Simulation summary

Calculations on thallium arsenic selenide (R3m) with r2SCAN yield a ΔEf of -0.38 eV/atom.
Calculations on CdZn4SSe4 (Imm2) with PET-OMAD-S+D3(BJ) (machine-learned potential) yield a ΔEf of -0.62 eV/atom.
With SevenNet-l3i5 (machine-learned potential), we obtain for Pb3SSeTe (I4mm) a ΔEf of -0.48 eV/atom.
With PBEsol, we obtain for delafossite CoPdO2 (R-3m) (remark: doubtful: it includes the strain energy of another functional's geometry) a ΔEf of -0.93 eV/atom.
With rSCAN, we obtain for TiInAlMgN4 (P3m1) (remark: doubtful: it includes the strain energy of another functional's geometry) a ΔEf of -0.90 eV/atom.
Calculations on a two-dimensional (2D) nanosheet of Bi4Sb2S9 with PET-OMAD-S (machine-learned potential) yield a ΔEf of -0.34 eV/atom.
With vdW-DF, we obtain for Ba5Ta2Nb2O15 (P-3m1) (remark: doubtful: it includes the strain energy of another functional's geometry) a ΔEf of -3.24 eV/atom.
With PBEsol, we obtain for In4AsP2Sb (P-42m) a ΔEf of -0.13 eV/atom.
Calculations on Si3Ge2Sn (P3m1) with LDA (remark: doubtful: it includes the strain energy of another functional's geometry) yield a ΔEf of 0.09 eV/atom.
Calculations on MoTaSe4 (P-3m1) with r2SCAN (remark: doubtful: it includes the strain energy of another functional's geometry) yield a ΔEf of -0.83 eV/atom.
Calculations on ScInN2 (Pmmn) with PBEsol yield a ΔEf of -0.94 eV/atom.
With MACE-MPA-0 (machine-learned potential), we obtain for hexagonal sodium antimonide (P6_3/mmc) a ΔEf of -0.43 eV/atom. Experiment gives Na3Sb (P63/mmc) a formation enthalpy of -200 kJ/mol.
With PET-OMat-S (machine-learned potential), we obtain for AlTi3NiCoRh2 (Amm2) a ΔEf of -0.62 eV/atom.
With r2SCAN, we obtain for WZ gallium arsenide (remark: doubtful: it includes the strain energy of another functional's geometry) a ΔEf of -0.44 eV/atom. As measured, GaAs (F-43m) has a formation enthalpy of -71 kJ/mol (298 K).
With SevenNet-l3i5 (machine-learned potential), we obtain for WCrSi4 (C2/m) a ΔEf of -0.34 eV/atom.
With revTPSS, we obtain for SnSi2HfO8 (Pmmm) (remark: doubtful: it includes the strain energy of another functional's geometry) a ΔEf of -2.55 eV/atom.